Within r2SCAN+rVV10 with HSE06 band edges, a Li2Te(111) [Fm-3m]/CaI2(0001) [P-3m1] heterostructure, fit 2 is found to have a valence band offset Ev(Li2Te) − Ev(CaI2) of 2.57 eV and a conduction band offset Ec(Li2Te) − Ec(CaI2) of 1.21 eV. CaS(100) [Fm-3m] grown on CdTe(100) [F-43m] was studied in r2SCAN+rVV10, where its work of separation W_sep equals 0.433 J/m2, its smallest cross-interface atomic separation equals 2.60 Å and its interface dipole potential step ΔV equals -1.15 eV. Fm-3m TaC(100) on Fd-3m LaMg2(100) was studied in r2SCAN+rVV10, where its work of separation W_sep equals 2.03 J/m2, its smallest cross-interface atomic separation equals 2.21 Å and its work function difference (TaC minus LaMg2) equals 0.111 eV. Within r2SCAN+rVV10, CaF2(111) [Fm-3m] grown on RbF(100) [Fm-3m] is found to have a work of separation W_sep of 0.262 J/m2, a smallest cross-interface atomic separation of 2.33 Å and an interface dipole potential step ΔV of 1.89 eV. In(110) [I4/mmm] grown on Cs2P3(111) [Fmmm] was studied in r2SCAN+rVV10 (remark: this method failed a lab check: work of separation), where its work of separation W_sep equals 0.391 J/m2. Within a dielectric-dependent hybrid + spin-orbit coupling, PbHf0.25Ge0.75O3/NaSbO3 on Ba0.5Sr0.5TiO3(001) (remark: this method failed a lab check: barrier for electrons) is found to have a conduction band offset Ec(NaSbO3) − Ec(PbHf0.25Ge0.75O3) of -1.45 eV. Within r2SCAN+rVV10 with HSE06 band edges, the Fe(110) [Im-3m]/LaGaO3(100) [Pnma] contact (remark: this method failed a lab check: a barrier's change between two metals on one substrate) is found to have a Schottky barrier to the conduction band of 1.65 eV and a Schottky barrier to the valence band of 3.86 eV. CdCl2(0001) [R-3m] grown on SbI3(0001) [R-3] was studied in r2SCAN+rVV10, where its work of separation W_sep equals 0.174 J/m2, its smallest cross-interface atomic separation equals 3.65 Å and its interface dipole potential step ΔV equals -0.0288 eV. Pnma Ca3AsN(100) on I41/amd ScVO4(101) was studied in r2SCAN+rVV10, where its work of separation W_sep equals 1.75 J/m2, its smallest cross-interface atomic separation equals 1.98 Å and its interface dipole potential step ΔV equals -1.43 eV. beta-ZrSi [Cmcm] (partner: GaN(10-10)) was studied in GGA-PBEsol, where its Wad on GaN(10−10) (DFT-PBEsol) equals 1.84 J/m2, its ratio of work of adhesion to work of cohesion for the interface with GaN(10−10) (DFT-PBEsol) equals 0.51 and its interface energy with GaN(10−10) (PBEsol) equals 1.72 J/m2. LaSb(100) [Fm-3m] grown on SnO2(110) [P42/mnm] was studied in r2SCAN+rVV10, where its smallest cross-interface atomic separation equals 2.27 Å and its interface dipole potential step ΔV equals -2.16 eV. Within r2SCAN+rVV10, In2MgF4 [P42/mbc] is found to have a volume of 17.0 Å^3/atom. Ag(100) [Fm-3m] grown on TaON(11-1) [P21/c] was studied in r2SCAN+rVV10 (remark: this method failed a lab check: work of separation), where its work of separation W_sep equals 0.944 J/m2. Within r2SCAN+rVV10 with HSE06 band edges, P63/mmc BaAgSb(0001) on Pnma NdBO3(100) (remark: 4f levels left out) is found to have a valence band offset Ev(BaAgSb) − Ev(NdBO3) of 4.96 eV and a conduction band offset Ec(BaAgSb) − Ec(NdBO3) of -1.11 eV. Within r²SCAN, InZn2LiO4 [R-3m] is found to have a volume of 11.4 Å^3/atom. Within HSE06 + spin-orbit coupling, the interface of In0.3125Ga0.6875As0.1875Sb0.8125 with In0.5Al0.5As0.625Sb0.375 (substrate: GaSb(001)) is found to have a conduction band offset Ec(In0.5Al0.5As0.625Sb0.375) − Ec(In0.3125Ga0.6875As0.1875Sb0.8125) of 0.175 eV, a valence band offset Ev(In0.3125Ga0.6875As0.1875Sb0.8125) − Ev(In0.5Al0.5As0.625Sb0.375) of 0.487 eV, a calculated energy gap of In0.3125Ga0.6875As0.1875Sb0.8125 of 0.292 eV and a calculated energy gap of In0.5Al0.5As0.625Sb0.375 of 0.954 eV. MgF2(110) [P42/mnm] grown on TiO2(110) [P42/mnm] was studied in r2SCAN+rVV10, where its work of separation W_sep equals 1.75 J/m2, its smallest cross-interface atomic separation equals 2.04 Å and its interface dipole potential step ΔV equals 0.503 eV. W(100) [Pm-3n] grown on ZnO(10-10) [P63mc] was studied in r2SCAN+rVV10, where its smallest cross-interface atomic separation equals 1.88 Å and its interface dipole potential step ΔV equals -0.148 eV. Within HSE06 + spin-orbit coupling, In0.75Al0.1875Ga0.0625As/In0.25Al0.75As0.3125Sb0.6875 on In0.875Al0.125As(001) is found to have a conduction band offset Ec(In0.25Al0.75As0.3125Sb0.6875) − Ec(In0.75Al0.1875Ga0.0625As) of 1.10 eV, a valence band offset Ev(In0.75Al0.1875Ga0.0625As) − Ev(In0.25Al0.75As0.3125Sb0.6875) of -0.310 eV, a calculated energy gap of In0.75Al0.1875Ga0.0625As of 0.651 eV and a calculated energy gap of In0.25Al0.75As0.3125Sb0.6875 of 1.44 eV. Within r2SCAN+rVV10, P-3m1 Sc2C(01-11) on Pnma PtGe(001) is found to have a work of separation W_sep of 2.99 J/m2, a smallest cross-interface atomic separation of 1.97 Å and a work function difference (Sc2C minus PtGe) of -1.59 eV. Within r2SCAN+rVV10, NaI(110) [Fm-3m] grown on TiO2(110) [P42/mnm], fit 2 is found to have a work of separation W_sep of 0.694 J/m2, a smallest cross-interface atomic separation of 2.20 Å and an interface dipole potential step ΔV of -0.730 eV. ZnSiN2(010) [Pna21] grown on Si2N2O(110) [Cmc21] was studied in r2SCAN+rVV10, where its work of separation W_sep equals 4.13 J/m2, its smallest cross-interface atomic separation equals 1.70 Å and its interface dipole potential step ΔV equals 0.115 eV. Within r2SCAN+rVV10, MgAl2O4(111) [Fd-3m] grown on ZnGeN2(010) [Pna21] is found to have a work of separation W_sep of 2.16 J/m2, a smallest cross-interface atomic separation of 1.79 Å and an interface dipole potential step ΔV of -2.76 eV. KF(100) [Fm-3m] grown on SiGe(110) [F-43m] was studied in r2SCAN+rVV10, where its work of separation W_sep equals 0.240 J/m2, its smallest cross-interface atomic separation equals 2.07 Å and its interface dipole potential step ΔV equals -2.33 eV.